Simulation summary

LDA predicts that In4GaAs3Sb2 (space group R3m, #160) has a calculated energy separation between the highest filled and lowest empty states of 0.000 eV. SOGGA gives a Sn dopant on an As site (Sn(As)) (site 1 of 2) in In7N2P3As2 (space group Cm, #8) (doped with 16.7% tin) a calculated energy separation between the highest filled and lowest empty states of 0.000 eV. SOGGA predicts that a neutral Bi vacancy (V(Bi)) (site 3 of 3) in LaBi3Fe4O12 (space group Pm, #6) (simulation box of 40 atoms) (remark: doubtful: the moment doesn't fit the electron count, so bands are partly filled on this k-mesh) has a calculated energy separation between the highest filled and lowest empty states of 0.000 eV. r²SCAN0 gives P substituting for Se in chalcopyrite AgGaSe2 (space group I-42d) (1 in 16) a calculated energy separation between the highest filled and lowest empty states of 1.542 eV, a net μ_spin per cell of 1 μ_B and a largest single-site spin moment (m_max) of 0.370 μ_B.